rev-vdW-DF2//r2SCAN+rVV10 gives the etch step (*O)2SiF2 + HF(g) → (*O)SiF3 + *OH (HF breaking the Si-O back bond, with a neighbouring group of the surface as the proton's relay; once the site has reacted with 1 HF) on amorphous SiO₂ surface bearing 1.4 free OH groups per square nanometer (at the Si that starts bonded to F at 1.58, F at 1.58, O at 1.59 and O at 1.60 Å, whose 1.60 Å bond breaks, 1.45 nm² cell) (remark: not checked against measurements; one patch of a glass that a learned potential made; one site of one small amorphous model; the surface is metastable, as it has a lower form) an adsorption energy before reaction (negative if bound) of -0.40 eV. hybrid DFT (HSE06) predicts that the Cl_O defect in a-In-Ga-O (In/Ga = 3/1) (at an O site originally bonded to In at 2.15 Å, In at 2.16 Å, In at 2.17 Å, In at 2.21 Å) (remark: a learned potential made the glass; not checked against measurements; one site in one model; in a larger cell the conduction band may take its electrons) has a transition level below conduction band (+1/-1) of -0.79 eV. hybrid DFT (HSE06) gives substitutional N on the O site in C-type Y₂O₃ (in its lowest form at each charge) (remark: the supercell may bias an open shell's anisotropy; not checked against measurements) a transition level above the valence band top at a hydrostatic volume change of -1.5% (+2/0) of 1.764 eV, a transition level above the valence band top at a hydrostatic volume change of +1.5% (+2/0) of 1.801 eV, a transition level above the valence band top at -2% biaxial strain in the (001) plane in the most favourable orientation (+2/0) of 1.824 eV, a transition level above the valence band top at +2% biaxial strain in the (001) plane in the most favourable orientation (+2/0) of 1.816 eV, a transition level above the valence band top at -1% strain under uniaxial stress along [110] in the most favourable orientation (+2/0) of 1.801 eV and a transition level above the valence band top at +1% strain under uniaxial stress along [110] in the most favourable orientation (+2/0) of 1.788 eV. hybrid DFT (HSE06) predicts that a Si vacancy defect adjacent to substitutional P on the Si site in zinc-blende Si₀.₅Ge₀.₅ (an ordered alloy, charge 0, spin 1/2, about C1 symmetry, nucleus: Si with 4 Ge at 2.40 to 2.41 Å, 2.4 Å from the atom with the most spin) (remark: the ground state is unsure; the isotropic part lacks core polarization) has an isotropic ²⁹Si hyperfine coupling a of -8.80 MHz and an axial ²⁹Si hyperfine coupling b (A∥ = a + 2b) of -4.49 MHz. r2SCAN + spin-orbit coupling predicts that cubic Laves phase Al2La (Fd-3m) (remark: not checked against measurements) has a Fermi surface area summed over both spins of 18.4 Å⁻², a mean Fermi velocity of 4.73 ×10⁵ m/s and a density of states at the Fermi level of 0.613 states/(eV atom). PBE0-D3(BJ) predicts that the gas-phase reaction SiF4 + NH3 → SiF3(NH2) + HF has a reaction enthalpy at 298 K of 59.8 kJ/mol and a reaction entropy at 298 K and 1 bar of 23 J/(mol K). ωB97X-D3(BJ) gives gaseous MoH2Cl2⁺ (quartet, rearranged, cation of: dichlorodihydridomolybdenum) (remark: a ground state's spin is unsure) a zero-point energy of 0.459 eV, a lowest harmonic wavenumber of 80 cm-1 and a highest harmonic wavenumber of 3830 cm-1. DFT-PBEsol predicts that HfO₂ in the tetragonal P42/nmc structure with Ba replacing 6.25% of the cations, charge-balanced by vacancies on 3.12% of the O sites (clamped to the polar phase's (001) plane at 0% biaxial strain, in its own lowest orientation, one quasi-random Hf30Ba2O62 cell) (remark: not checked against measurements; the tetragonal cell is distorted, and is tetragonal only on average) has a mean optical permittivity of 5.05. CCSD(T)//ωB97X-D3(BJ) predicts that gaseous PtF3 (name: platinum trifluoride) (remark: not checked against measurements; a ground state's spin is unsure) has an adiabatic ionization energy of 11.69 eV. hybrid DFT (HSE06) gives a Ni interstitial defect in c-BAs (remark: a lower state may be missing; a further charge may be stable; this method missed its lab check) a highest stable charge of 1 e and a lowest stable charge of 0.00 e. ωB97M-V//ωB97X-D3(BJ) predicts that the gas-phase dissociative ionization e⁻ + RuF6 → RuF5 + F⁺ + 2 e⁻ (remark: not checked against measurements) has a thermochemical threshold energy at 0 K of 18.97 eV. RPBE gives diffusion of the Cu self-interstitial along the metastable form of the Σ5 (310)[001] symmetric tilt grain boundary in θ-CuAl2 (remark: not checked against measurements; metastable, as the host can rebuild around the defect) a segregation energy from the same defect in bulk CuAl2 (negative if bound) of -1.03 eV. r2SCAN+rVV10 predicts that GaCl3 adsorbed on fluorinated bixbyite In2O3(111), with 10.1 F per nm² (coverage 0.56 per nm², intact) (remark: one of several forms of this termination; a bond of the surface opens) has a shortest bond from adsorbate Cl to surface In of 2.68 Å, a shortest bond from adsorbate Ga to surface F of 1.85 Å and a largest change in Ga-Cl bond length on adsorption of 0.104 Å. DD-RSH-CAM predicts that substitutional Cu on the Ga site in beta-Ga₂O₃ (C2/m, monoclinic) (on the 4i site with 6 O neighbours at a mean 2.00 Å) (remark: this charge state isn't settled) has a distance from the Cu atom to its nearest neighbour, O (charge +2) of 1.91 Å, a displacement of the Cu atom from the lattice site (charge +2) of 0.15 Å, a distance from the Cu atom to its nearest neighbour, O (charge 0) of 1.93 Å, a displacement of the Cu atom from the lattice site (charge 0) of 0.04 Å, a distance from the Cu atom to its nearest neighbour, O (charge -1) of 1.96 Å and a displacement of the Cu atom from the lattice site (charge -1) of 0.02 Å. HISS gives a Si DB (back bonds: 2 Ge, 1 Si) near the HfO₂/SiO₂/Si₀.₇₅Ge₀.₂₅(001) interface (Si₀.₇₅Ge₀.₂₅ pseudomorphic to Si) (0.6 Å into the Si0.75Ge0.25 from interface 4, the lower (001) face of Si0.75Ge0.25 against SiO2, total charge 0, reaction: Si-H + H′2 → Si-H′ + HH′) (remark: one path at one site in one model; the same calculation in HSE06 missed its lab check) an energy of the initial state relative to the neutral passivated site alone and H2 in the gas of 0.31 eV and an energy of the final state relative to the neutral passivated site alone and H2 in the gas of 0.31 eV. scalar-relativistic r2SCAN gives a pair of neutral Ne and Au atoms in vacuum (lowest electronic state found, relative to the separate atoms) (remark: not checked against measurements) an interaction energy (0.6 Å apart) of 660.0 eV, an interaction energy (0.7 Å apart) of 385.7 eV, an interaction energy (0.8 Å apart) of 235.2 eV, an interaction energy (0.9 Å apart) of 146.9 eV, an interaction energy (1 Å apart) of 92.91 eV and an interaction energy (1.1 Å apart) of 59.38 eV. r2SCAN+rVV10 predicts that an AlTe/α-In₂Se₃ heterostructure (GaSe-type monolayer on polar monolayer) (1×1 on 1×1 cells, the polar layer strained to fit, the polar layer's dipole away from GaSe-type AlTe, which lies on its sixfold side) (remark: not checked against measurements) has a valence band edge of GaSe-type AlTe relative to the vacuum below the polar layer of -4.447 eV, a conduction band offset (GaSe-type AlTe's edge minus the polar layer's) of 1.668 eV and a conduction band edge of GaSe-type AlTe relative to the vacuum below the polar layer of -2.476 eV. ωB97M-V/SMD//B3LYP-D4 predicts that the aqueous Si(SiH₃)₃–Cl + F⁻ reaction (Si–Cl scission, cluster model of Si after halogen etching) (1 further explicit water, etchant at 1 mol/L, associative path) (remark: this method missed its lab check; the change with temperature is unreliable; rough, as its top isn't a saddle; with so few waters the separated reactants lie too high, so the etchant seems too reactive) has a Gibbs energy barrier at 80 °C (largest rise from the reactants or any minimum reached first) of 40.6 kJ/mol and a log10 of the Eyring rate per bond in s⁻¹ (80 °C, 1 mol/L of etchant) of 6.9. DFT (r2SCAN) predicts that H_O (one H on an O site) in amorphous In-Ga-Zn oxide with In:Ga:Zn = 1:1:2 (charge -1, with H bonded to Zn at 1.61 Å, Ga at 1.72 Å, and 2.29 Å from the nearest O) (remark: a learned potential made the glass; this method's wavenumbers just missed their lab check) has a highest harmonic wavenumber of H of 1798 cm-1 and a Bader charge of H of -0.49 e. r2SCAN on r2SCAN+rVV10 geometries gives the reaction Si-N + NH3 → Si-NH2 + H-N of one molecule with one Si-N bond in hydrogenated amorphous silicon carbonitride (SiCN:H) with 21% H (modelled as Si46N32C26H28) (at one 1.84 Å bond picked for a low transition state, with the attacked Si bonded to 1 N and 3 C, and the leaving N to 3 Si at angles of 84° and 132° to the bond) (remark: not checked against measurements; the glass is a bond-switching model; this glass's gap and easiest reactions may be those of defects) an energy of the molecule beside the bond before it reacts (relative to the free gas and the empty glass) of -0.08 eV. ωB97X-D3(BJ) gives the gas-phase ligand exchange TaI5 + BH3 → TaHI4 + BH2I a Ta-H distance (new bond in the first product) of 1.72 Å, a Ta-H Mayer bond order (new bond in the first product) of 0.93, a Hirshfeld charge on the Ta in the first product of 0.34 e, a B-I distance (new bond in the second product) of 2.10 Å, a B-I Mayer bond order (new bond in the second product) of 1.36 and a Hirshfeld charge on the B in the second product of 0.12 e. binary-encounter-Bethe (BEB) theory on Hartree-Fock orbitals with an ωB97M-V threshold predicts that gaseous Nb(SH)5 (name: pentakis(sulfanyl)niobium) (remark: not checked against measurements; Hartree-Fock's electronic state may differ from DFT's) has an electron-impact ionization rate coefficient (Maxwellian electrons, kT = 2 eV) of 7.8e-16 m³/s, an electron-impact ionization rate coefficient (Maxwellian electrons, kT = 3 eV) of 6.2e-15 m³/s, an electron-impact ionization rate coefficient (Maxwellian electrons, kT = 5 eV) of 3.8e-14 m³/s and an electron-impact ionization rate coefficient (Maxwellian electrons, kT = 10 eV) of 1.8e-13 m³/s. r2SCAN+rVV10 predicts that the removal of one surface atom as AlF2(g) on initially bare Al(110), after adsorbing 4.4 F per nm² (0.90 nm² cell) (remark: not checked against measurements; a rebuilt layer, which a real surface needn't reach; an upper bound) has a removal energy (at the easiest site found, with any ligands taken from the surface) of 3.72 eV. r2SCAN ΔSCF on r2SCAN+rVV10 geometries predicts that a surface O atom (bonded to H and Al; accepting an H bond from O, donating an H bond to Cl; level with the adsorbate-free surface's top heavy atom) beside intact adsorbed HfCl4 on AlN(0001), with OH on three in four of the top Al atoms and H2O on the rest (coverage 1.00 per nm²) (remark: its lab check passed, but had no case like this; the slab has an unscreened polarization field; the surface is metastable, as it has a lower form; the slab's own field lowers the top's lines by roughly 0.55 eV against the substrate's; at best metastable, as a reacted form is lower; a bond of the surface opens) has a core-level O 1s binding energy (from the vacuum level of the adsorbate-free surface, calibrated to one measured line) of 536.18 eV.